Calculations on aluminium nitride (AlN) in P6<sub>3</sub>mc (wurtzite phase, under negative hydrostatic pressure) with r2SCAN meta-GGA yield a length of the most stretched Al–N bond at 0% mean linear strain of 1.899 Å, a length of the most stretched Al–N bond at 0.8% mean linear strain of 1.914 Å, a length of the most stretched Al–N bond at 2% mean linear strain of 1.936 Å, a length of the most stretched Al–N bond at 4% mean linear strain of 1.974 Å, a length of the most stretched Al–N bond at 6% mean linear strain of 2.013 Å and a length of the most stretched Al–N bond at 8% mean linear strain of 2.052 Å.